Simulation summary

Within rev-vdW-DF2, monoclinic Mg<sub>4</sub>Ac<sub>4</sub>Ge<sub>4</sub>IBr<sub>3</sub> in Pm is found to have a density ρ of 5.487 g/cm^3, an average nearest-neighbor distance of 2.984 Å, a cell parameter a of 7.895 Å, a b of 4.560 Å, a lattice constant c of 14.22 Å and a conventional unit-cell parameter β of 100.7 deg. Within r²SCAN, W3SeO12 in C2 is found to have a density ρ of 7.756 g/cm^3, an average nearest-neighbor distance of 1.843 Å, a cell parameter a of 10.09 Å, a b of 8.250 Å, a lattice constant c of 4.816 Å and a conventional unit-cell parameter β of 118.5 deg. cubic Cu<sub>3</sub>NiSe<sub>4</sub> in P-43m was studied in r²SCAN, where its density ρ equals 5.723 g/cm^3, its average nearest-neighbor distance equals 2.363 Å, its cell parameter a equals 5.474 Å and its average distance between Se and its 4 nearest neighbours equals 2.365 Å. Within r²SCAN, tetragonal Sn<sub>14</sub>SiC in I-42m is found to have a density ρ of 5.636 g/cm^3, an average nearest-neighbor distance of 2.649 Å, a cell parameter a of 6.294 Å, a lattice constant c of 25.32 Å, an average distance between Si and its 4 nearest neighbours of 2.763 Å and an average distance between C and its 4 nearest neighbours of 2.314 Å. Within rVV10, monoclinic PbGeSe<sub>2</sub> in Cm is found to have a density ρ of 6.303 g/cm^3, an average nearest-neighbor distance of 2.745 Å, an average distance between Ge and its 3 nearest neighbours of 2.659 Å and an average distance between Pb and its 3 nearest neighbours of 2.831 Å. orthorhombic Hf<sub>2</sub>Ta<sub>4</sub>SiGe<sub>3</sub> in Amm2 was studied in r²SCAN, where its density ρ equals 13.07 g/cm^3, its average nearest-neighbor distance equals 2.616 Å, its cell parameter a equals 3.520 Å, its b equals 9.797 Å, its lattice constant c equals 9.779 Å and its average distance between Si and its 9 nearest neighbours equals 2.652 Å. trigonal In<sub>8</sub>P<sub>7</sub>N in P3m1 was studied in r²SCAN, where its density ρ equals 4.925 g/cm^3, its average nearest-neighbor distance equals 2.431 Å, its cell parameter a equals 8.177 Å, its lattice constant c equals 6.692 Å, its average distance between N and its 4 nearest neighbours equals 2.241 Å and its average distance between P and its 4 nearest neighbours equals 2.550 Å. monoclinic Au<sub>3</sub>Zn<sub>5</sub>Cu<sub>3</sub> in Cm was studied in r²SCAN, where its density ρ equals 11.84 g/cm^3, its average nearest-neighbor distance equals 2.658 Å, its cell parameter a equals 8.716 Å, its b equals 3.713 Å, its lattice constant c equals 9.950 Å and its conventional unit-cell parameter β equals 105.2 deg.